DFT results

compound; functional; result
(10-15) grain boundary in ruthenium doped interstitially with oxygen at position 1; r²SCAN (relaxing); "segregation energy per defect -2.19 eV; excess volume 0.432 Å; specific resistance 0.853 fΩ m²"
a Σ5(310) grain boundary in Cu with its roomy atom taken out and S for its tight atom; PET-MAD (a learned potential); "segregation energy per defect -0.672 eV; excess volume 1.46 Å"
Σ17(530) grain boundary in Mo (structure 2) with C at interstitial sites 1 and 2; PET-MAD (a learned potential); "segregation energy per defect -2.15 eV; boundary energy -0.422 J/m²; excess volume 0.387 Å"
O-doped Cu Σ5(210) grain boundary (substitution at the loose site); PET-MAD (a learned potential); "segregation energy per defect -0.963 eV; excess volume 0.665 Å"
(10-13) grain boundary in ruthenium where O atoms occupy voids 1 and 3 and C occupies void 2; r2SCAN; "segregation energy per defect -1.40 eV; boundary energy -2.22 J/m²; excess volume 1.12 Å; specific resistance 1.111 fΩ m²"
Σ19(331) GB of Ir decorated with N in interstice 1; PET-MAD (a learned potential); "segregation energy per defect -0.888 eV; boundary energy 0.428 J/m²; excess volume 0.805 Å"
Σ13(510) grain boundary in Cu with C in hole 2 and C in hole 3 and S for its tight atom; PET-MAD (a learned potential); "segregation energy per defect -0.483 eV; boundary energy 0.216 J/m²; excess volume 1.02 Å"
Σ11(113) GB in Co with interstitial N (site 1) and substitutional Si (compressed site) in a 2× supercell; r²SCAN (relaxing); "segregation energy per defect -0.259 eV; boundary energy 0.147 J/m²; excess volume 0.798 Å"
a Σ5(310) grain boundary in Mo with C in hole 1 and O in hole 2 and C for its roomy atom; PET-MAD (a learned potential); "segregation energy per defect -1.55 eV; excess volume 1.32 Å"
Σ3(112) CSL boundary in Cu hosting carbon in interstitial void no. 1; r2SCAN; "segregation energy per defect -0.304 eV; boundary energy 0.367 J/m²; excess volume 0.412 Å"
Ru (10-11) grain boundary with C segregated to interstitial sites 2 and 3; r2SCAN; "segregation energy per defect -0.444 eV; boundary energy -0.507 J/m²; excess volume 0.908 Å; specific resistance 0.8874 fΩ m²"
a Σ5(210) grain boundary in Cu with its roomy atom taken out; PET-MAD (a learned potential); "segregation energy per defect -1.12 eV; boundary energy 1.05 J/m²; excess volume 0.230 Å"
(10-13) grain boundary in Ru, second form, with C in hole 2 and S for its tight atom; PET-MAD (a learned potential); "segregation energy per defect -0.478 eV; boundary energy 0.228 J/m²; excess volume 0.832 Å"
Ru (11-21) grain boundary with substitutional S at the loose site; PET-MAD (a learned potential); "segregation energy per defect -1.21 eV; boundary energy -0.243 J/m²; excess volume 0.615 Å"
(20-21) GB in ruthenium missing its loosely packed atom; PET-MAD (a learned potential); "segregation energy per defect -0.206 eV; boundary energy 2.19 J/m²; excess volume 0.643 Å"
a Σ13(510) grain boundary in Mo with S in hole 1 and S for its tight atom; PET-MAD (a learned potential); "segregation energy per defect -2.13 eV; excess volume 1.01 Å"